DFT results

Crystal	Space group	System	Functional	Remark	E_form [eV]
ordered Ge0.75Si0.25O2	C2/m, no. 12	neutral Si vacancy (V_{Si}), 48-atom cell, from the pure elements	r²SCAN+rVV10	doubtful: it includes the strain energy of another functional's geometry	15.7
ordered In0.25Ga0.75Te0.5Se0.5	P3m1, no. 156	neutral Te vacancy (V_{Te}) (next to 3 Ga), 32-atom cell, from the pure elements	PBE+D3(BJ)	-	2.5
ordered In0.75Ga0.25P	P-43m, no. 215	neutral In on the Ga site (In_{Ga}), 32-atom cell, from the pure elements	PET-OMat-S (machine-learned potential)	-	0.3
MoReSn2S8	P3m1, no. 156	neutral S vacancy (V_{S}) (site 2 of 8), 36-atom cell, from the pure elements	PET-OMat-S (machine-learned potential)	doubtful: it includes the strain energy of another functional's geometry	0.7
Ti4Mo2AlSn	R-3m	neutral Al-on-Sn antisite, 32-atom cell, from the pure elements	PBE	-	-0.3
CuAu-ordered GaAlN2	P-4m2	neutral N vacancy, 32-atom cell, from the pure elements	LAK	doubtful: it includes the strain energy of another functional's geometry	5.3
Cd3SeTe2	P3m1	neutral Se vacancy, 24-atom cell, from the pure elements	BLYP	doubtful: it includes the strain energy of another functional's geometry	2.3
β-GaAlO3	-	neutral Al on the Ga site (Al_{Ga}), 30-atom cell, from the pure elements	revPBE	doubtful: it includes the strain energy of another functional's geometry	-2.9
Ru5Ir	R32, no. 155	neutral Ir vacancy (V_{Ir}), 24-atom cell, Ir-rich	PBEsol	-	3.3
PtNiSi2	Pmc21	neutral Si vacancy (next to 4 Ni, 2 Pt and 2 Si), 32-atom cell, from the pure elements	SevenNet-0 (machine-learned potential)	-	1.1
CdZnO2	P3m1	neutral Cd vacancy, 36-atom cell, from the pure elements	PBE+D3	doubtful: it includes the strain energy of another functional's geometry	5.1
ThPd4Al8	C2/m, no. 12	neutral Al vacancy (V_{Al}) (10-fold site), 26-atom cell, from the pure elements	PET-MAD-S 1.6 (machine-learned potential)	-	1.7
ordered Mg0.5Zn0.5O	R-3m, no. 166	neutral Mg on the Zn site (Mg_{Zn}), under +2.4% of biaxial strain in the (0001) plane ({111} on the underlying cubic axes), 28-atom cell, from the pure elements	PBE+D3(BJ)	doubtful: it includes the strain energy of another functional's geometry	-2.9
AlBNP	P-6m2, no. 187	neutral P vacancy (V_{P}), 48-atom cell, from the pure elements	PET-OMat-S+D3(BJ) (machine-learned potential)	-	5.3
ordered Ta0.75Nb0.25C	Pm-3m, no. 221	neutral Nb vacancy (V_{Nb}), 32-atom cell, from the pure elements	PBE	doubtful	4.2
Ga4Te2SeS	P3m1	neutral Se-on-Te antisite (site 3 of 4), 48-atom cell, from the pure elements	PET-OMat-S+D3(BJ) (machine-learned potential)	-	-0.6